First-principles data

At the r²SCAN+rVV10 level, YCI (C2/m, No. 12) shows a density of states within about 0.2 eV of the Fermi energy of 0.290 states/eV per atom. According to vdW-DF-cx, Si2GeO6 (C222) (remark: doubtful: the cell and its end members may not have kept one structure) has a mixing energy relative to SiO2 and GeO2 in the P6422 structure of 10.11 meV atom⁻¹. According to WC, the (11-20) surface of InGaPAs (R3m) (8.1 Å film) has an E_vac − E_CBM of 3.82 eV. At the GGA-PBE level, CaMg4Hf (P-6m2) shows a unit-cell parameter a of 5.987 angstrom and a unit-cell edge length c of 9.535 angstrom. At the GGA-PBEsol level, CdHgSeTe (P3m1, No. 156) shows a formation energy from the elements of -0.27 eV per atom. According to PET-OMat-S (machine-learned potential), gamma′-TiCo3(111) surface (6.1 Å slab) has an E_surf of 2.26 J/m^2. According to PBE0, a Nb dopant on a Mo site (next to 6 Se) in WMoSe3Te (P3m1, No. 156) (1-in-6 replacement) has a calculated widest gap in the density of states around EF of 0.937 eV and a calculated energy gap between occupied and unoccupied states of 0.000 eV. According to PBE+D3, a neutral vacancy on the C sublattice (site 2 of 2) in ordered Ge0.5Si2.5C (Pmm2, No. 25) (32-atom supercell, referenced to the pure elements) (remark: doubtful: it includes the strain energy of another functional's geometry) has a formation enthalpy of 1.71 eV. According to PBE+D3(BJ), the (100) facet of rubidium germanium trichloride (RbGeCl3) (P2_1/m, No. 11) (5.5 Å slab) (remark: doubtful: it includes the strain energy of another functional's geometry) has an E_surf of 0.21 J/m^2. Measurements on TiN (Fm-3m) find a work function of 3.75 eV. At the GGA-PBEsol level, the (110) facet of titanium mononitride (TiN) (13.4 Å slab) shows a work function of 3.17 eV. At the GGA-PBEsol level, Se substituting for P (next to 2 P) in HgP4 (P21/c) (1 in 24) (remark: doubtful: it relaxed to a cell whose proportions differ from the given one's by over 8%) shows an energy of substitution of 0.59 eV. At the r²SCAN level, a neutral vacancy on the Ga sublattice (site 5 of 5) in ordered GaAs0.6Sb0.4 (Cm, No. 8) (supercell of 30 atoms) shows an average outward relaxation of the first-neighbor shell around the defect of -0.328 angstrom and a maximum displacement of a host atom from its unrelaxed position of 0.402 angstrom. According to SevenNet-l3i5 (machine-learned potential), the (11-20) surface of Ta2AsP (P-6m2) (5.0 Å film) has an E_surf of 1.76 J/m^2. At the LDA level, a nanosheet of MoSeTe (P3m1, No. 156) (4 ML) (remark: doubtful) shows a work function of 4.18 eV. At the PBEsol+D3(BJ) level, Cd2HgSeTe2(010) surface (Imm2, No. 44) (9.2 Å slab) shows an E_vac − E_CBM of 4.36 eV. According to r²SCAN, a Fe dopant on a Cu site in copper diselenide (CuSe2) (Pa-3, No. 205) (1-in-8 replacement) (remark: doubtful) has a density of states within about 0.4 eV of the Fermi energy of 0.545 states/eV per atom.